With r²SCAN, we obtain for nitrogen in an interstitial position in α-quartz silicon dioxide (space group P3_221, #154) (q = +1) an O Bader charge (mean of 5 atoms, 3.1 Å from defect centre) of -1.60 e, a Bader charge of one Si atom 3.3 Å from the defect center of 3.23 e, a Bader charge of one O atom 3.3 Å from the defect center of -1.60 e and a Bader charge of one Si atom 3.6 Å from the defect center of 3.23 e.
With RPBE//rev-vdW-DF2, we obtain for the reaction cyclo[C(CCH)CHCH(O)CHCHCH]* + O* → cyclo[C(CC)CHCH(O)CHCHCH]* + OH* on Mo(111) (remark: not checked against measurements) a reaction energy with each species adsorbed separately of -0.20 eV.
With LAK on r2SCAN geometries, we obtain for a Ga atom (bonded to 4 O at 1.83 to 1.88 Å) in amorphous Ga-Zn-O with Ga:Zn = 2:1 (defect-free quenched configuration #2) (remark: such values missed their lab check; a learned potential made the glass) a ⁷¹Ga C_Q of -8.1 MHz.
With r2SCAN+rVV10//rev-vdW-DF2, we obtain for the reaction Cu(acac)2* → Cu(acac)* + acac* on Al-terminated θ-CuAl2(001) precovered with 2.7 CH3CH(CH2)CH3 per nm² (1.83 nm² cell, acac: acetylacetonate) (remark: the same calculation in rev-vdW-DF2 missed its lab check on clean surfaces' barriers; the surface itself rearranges; the layer rearranges into a higher form than its reference, and a lower one may exist; the search may have missed a lower arrangement of the layer; the clean surface's value is doubtful) a transition-state energy relative to that on the clean surface, both referenced to the gas phase of 0.04 eV.
Calculations on the [1-10] step on the (110) surface of tungsten (W) (space group Im-3m, #229) (average over 10-fold coordinated W atoms (neighbors within 3.28 Å) on the stepped (9 9 -2) surface with 14.2 Å wide terraces and unreconstructed single-layer steps) with PBEsol yield an outward relaxation perpendicular to the vicinal surface relative to the bulk-terminated position of -0.07 Å, a mean bond-length relaxation (d − d_bulk)/d_bulk of -1.2 % and a centroid of the occupied d-projected DOS with respect to EF of -2.42 eV.
With r²SCAN, we obtain for monoclinic (P21/c) Hf0.5Zr0.5O2 with Cr on 12.5% of the cation sites and compensating vacancies on 3.12% of the O sites (stress-free, one quasi-random Hf14Zr14Cr4O62 cell) a mean static dielectric constant at fixed strain of 18.1, a smallest principal value of εr^S (static) of 15.3, an intermediate principal clamped static permittivity ε^S of 18.7 and a largest principal static relative permittivity ε^S of 20.3.
With scalar-relativistic r2SCAN, we obtain for the Ge + Rb system (two neutral atoms in free space) (positive sign corresponds to δ+ on Rb, lowest electronic state obtained) a permanent dipole moment (PDM) at R = 2.2 Å of 4.66 D, a permanent dipole moment (PDM) at R = 2.4 Å of 6.42 D and a permanent dipole moment (PDM) at R = 2.6 Å of 7.62 D.
With r2SCAN+rVV10, we obtain for one Sc atom on a free-standing h-BN monolayer with a four-atom vacancy (one N atom plus its three nearest neighbors removed) (at its landing site) a Bader effective charge of Sc, positive for electron loss of 2.02 e, a Hirshfeld atomic spin moment, Sc of 0.01 μ_B, a spin moment of the whole cell (N↑ − N↓) of 3 μ_B, a shortest Sc-N distance of 2.04 Å and a shortest Sc-B distance of 2.66 Å.
Calculations on a free-standing (100) film of 6 cation layers cut from polar orthorhombic (Pca21) ZrO2 (polar axis c, 1×2 cell, bare, doped with 1 La for Zr and 1 interstitial H per 51 Å² cell, dopants in the outermost cation layer) with r2SCAN on r2SCAN+rVV10 geometries (remark: not checked against measurements; the doped film is only metastable) yield a solution energy relative to hexagonal La2O3, H2O and monoclinic ZrO2 of -1.793 eV per La and an E_vac offset change vs. undoped film (dopant-side face − far face) of -0.90 eV.
With DD-r2SCAN, we obtain for a phosphorus substitutional on silicon paired with a carbon substitutional on nitrogen in β-silicon nitride (global-minimum configuration found for each charge state) (remark: not checked against measurements) a P_min (q = 0), lowest principal value of the elastic dipole tensor Pij (P > 0 for expansion) of -3.6 eV, a middle principal value of the elastic dipole tensor Pij at q = 0 (positive = expands the crystal) of 1.0 eV and a highest principal component of the elastic dipole tensor, P_max (charge state 0, positive for expansion of the host) of 3.0 eV.
Calculations on a freestanding [100]-oriented nanowire, 1.27 nm in diameter, of cobalt aluminide (CoAl) (space group Pm-3m, #221) (32 atoms per unit cell, composition Al16Co16) with PBEsol (remark: not checked against measurements) yield an excess energy with respect to bulk at 0 K of 0.624 eV per atom and an energy relative to bulk, normalised to the nominal surface area (T = 0 K) of 2.83 J m⁻².
With HSE06, we obtain for a phosphorus substitutional on indium in wurtzite indium(III) nitride (space group P6_3mc, #186) (q = +2) an on-site IFC of P (softest axis) of 31.5 eV/Å², an on-site IFC of P (intermediate axis) of 31.7 eV/Å² and a largest eigenvalue of the on-site force-constant matrix of P of 31.7 eV/Å².
With transition-state theory on optB88-vdW//r2SCAN+rVV10 (no better than guessing on published processes), we obtain for the initial uptake of dicarbonyl(cyclopentadienyl)(ethyl)ruthenium with no inhibitor on pristine Pt(111) compared to a-SiO2 with a surface OH density of 4.1 per nm² (precursor pressure of 10 Pa) (remark: r2SCAN+rVV10 missed its lab check on sticking probabilities; first steps on ideal surfaces, not a film's selectivity; one patch of a glass that a learned potential made; the slab has a lower form; this approach missed its lab check on selectivity; uptake on Pt(111) may be too high; uptake on SiO2 is rough) a base-10 logarithm of the uptake rate on Pt(111) relative to SiO2 at 150 °C of 3.1, a base-10 logarithm of the uptake rate on Pt(111) relative to SiO2 at 250 °C of 3.5 and a base-10 logarithm of the uptake rate on Pt(111) relative to SiO2 at 350 °C of 3.8.
Calculations on the first-order saddle point on the gas-phase ligand-exchange pathway from IrCl(CO)3 + Zn(C2H5)2 to Ir(C2H5)(CO)3 + Zn(C2H5)Cl (singlet pathway) with ωB97X-D3(BJ) yield a magnitude of ν_imag of 54 cm⁻¹ and a total Hirshfeld charge of the reactant 1 fragment of 0.09 e.
Calculations on the gas-phase dissociative ionization e⁻ + CH2NHMe → CH2=NH + CH3⁺ + 2 e⁻ (parent molecule: methylaminomethyl radical) with r2SCAN-D4//ωB97X-D3(BJ) (remark: not checked against measurements) yield a thermodynamic threshold (T = 0 K) of 11.05 eV.
Calculations on the Co + Pt system (two neutral atoms in free space) (lowest state found, classical two-body scattering using the repulsive portion of V(R), COM collision energy) with scalar-relativistic ωB97M-V (remark: not checked against measurements) yield a diffusion cross section at 100 eV of 4.19 Å², a diffusion cross section at 300 eV of 2.73 Å², a diffusion cross section at 1000 eV of 1.59 Å² and a diffusion cross section at 3000 eV of 0.897 Å².
With LAK on r2SCAN geometries, we obtain for an O atom (neighbours Ga at 1.84 Å (which has 3 O), Ga at 1.84 Å (4 O), Zn at 1.97 Å (4 O); 3.09 Å from the defect) at an O vacancy (charge +1; the missing O was bonded to 2 Ga and 2 Zn; nearest metals Ga at 1.8 Å, Zn at 1.9 Å, Ga at 2.4 Å, Zn at 2.4 Å and Ga at 3.5 Å) in a-In–Ga–Zn–O with cation ratio In:Ga:Zn = 1:3:6 (remark: not checked against measurements; a learned potential made the glass; this form is never the stable one in HSE06) a ¹⁷O isotropic hyperfine coupling constant of -37.9 MHz, a principal ¹⁷O HFCC (smallest in magnitude) of -24.1 MHz, an intermediate-magnitude principal component of the oxygen-17 hyperfine interaction of -24.4 MHz and a ¹⁷O hyperfine tensor eigenvalue of greatest magnitude of -65.2 MHz.
Calculations on SiH4/r-TiO2(110) (clean) (adsorbed as the whole molecule, 0.87 per square nanometre) with RPA+rSE@PBEsol//r2SCAN+rVV10 (remark: not checked against measurements; depends on the slab's thickness; at best metastable, as a reacted form is lower in r2SCAN+rVV10) yield an E_ads (negative for stable adsorption) of -0.55 eV.
With HISS, we obtain for a technetium substitutional on hafnium in monoclinic hafnium dioxide (space group P2_1/c, #14) (spin magnetic moments of 2 and 3 μB in charge states +1 and 0, respectively) (remark: this method missed its lab check) a (0/1+) defect level above the top of the valence band of 2.13 eV and a (0/1+) defect level below the bottom of the conduction band of 4.44 eV.
Calculations on Y,Sc-codoped t-ZrO2 (P42/nmc) with 3.12% Y and 3.12% Sc on the cation sublattice and 1.56% of O sites vacant for charge compensation (zero pressure, one Zr30YScO63 SQS) with LDA (remark: the same calculation in r2SCAN+rVV10 missed its lab check) yield a total energy difference with respect to the polar Pca2_1 polymorph of -17.4 meV per formula unit.
With transition-state theory on r2SCAN+rVV10, we obtain for the reaction HfCl4 → HfCl3* + Cl* on disordered RuO2 layer on Ru(0001), with 3.8 OH per nm² (a model of ruthenium's native oxide) (in-plane cell area 1.57 nm², pressure of the gas 10 Pa) (remark: this method missed its lab check on sticking probabilities; from a constrained structure, not a true saddle; includes a change of the surface's moments; one patch of a glass that a learned potential made; with estimated vibrations) a kB T² d ln k/dT for the reaction from the adsorbed state at 250 °C of 0.30 eV, a log10 of the first-order pre-exponential factor for reaction of the adsorbed species in s⁻¹ at 250 °C of 11.8, a log10 of the rate constant from the adsorbed state in s⁻¹ at 250 °C of 9.0 and a log₁₀ of the forward reaction rate per surface site (s⁻¹) at 250 °C, back reaction ignored of 4.1.
Calculations on a Cl atom (bonded to Ga of the surface) of reacted SiH2Cl2 (split into ClH2Si (on As) and Cl (on Ga)) on bare (110) face of GaAs (θ = 0.74 nm⁻²) with PBEsol ΔSCF on r2SCAN+rVV10 geometries (remark: not checked against measurements; other products may be lower) yield a Cl 2p3/2 CLS vs. Si-bonded Cl in gas-phase SiH2Cl2 of -3.54 eV.
With optB88-vdW//rev-vdW-DF2, we obtain for Al(N(CH3)2)3Cl* → Al(N(CH3)2)2Cl* + N(CH3)2* on the Al/Sc-terminated Al3Sc(111) surface (remark: this method puts whole depositions too far uphill) a reaction energy with each species adsorbed separately of 0.03 eV.
Calculations on the Cl-for-O substitution in amorphous In-Zn oxide with 5 In to every 1 Zn (for EF at the conduction band minimum and ½Cl2 and ½O2 reservoirs, at the oxygen site formerly bound to indium at 2.04, 2.11 and 2.15 Å) with HISS (remark: a learned potential made the glass; not checked against measurements; one site in one model) yield a charged-state formation energy (q = +1) of 0.99 eV.